Calculated properties

a-Hf<sub>2</sub>Si<sub>2</sub>O<sub>5</sub>N<sub>2</sub>, reaction Hf-N + NH3 → Hf-NH2 + H-N of one molecule with one Hf-N bond, at one 2.01 Å bond picked for a low transition state and for a low product, with the attacked Hf bonded to 4 O and 2 N, and the leaving N to 2 Si and 1 Hf at angles of 121° and 138° to the bond | transition-state theory on r²SCAN+rVV10 (remark: not checked against measurements; a learned potential made the glass; other bonds change too; may be several orders of magnitude too high; the search is unsure in glasses with a metal; rough, as the saddle's unstable mode wasn't resolved; the attacked bond doesn't fully break; a higher saddle may lie on the way; no tunnelling or back reaction) | decadic logarithm of the rate in s⁻¹, normalised per bond, with the dissolved molecules in equilibrium with 1 bar of gas at 25 °C: -5.9